the Pd-Zn-Bi compound Pd9Zn2Bi (#123) was studied in DFT-r2SCAN, where its computed energy gap equals 0.0 eV. Ca2Pd6Ge (calcium palladium germanide) (#12) was studied in DFT-r2SCAN, where its formation enthalpy equals -0.7 eV/atom. Within DFT-r2SCAN, Zr2TiAuC (zirconium titanium gold carbide) (#123) is found to have an unscreened Drude plasma energy of 2.97 eV, a minimum unscreened plasma energy over polarizations of 2.90 eV, a lowest bulk plasmon energy of 15.59 eV, a solar absorptance of an opaque sample of 51 %, a luminous transmittance T_lum for a 10 nm thin film of 23 % and a hyperbolic window width of 0.00 eV. Within DFT-r2SCAN, Ni6SbAs (P4/mmm) is found to have a total magnetic moment per atom of 0.1 Bohr magnetons per atom.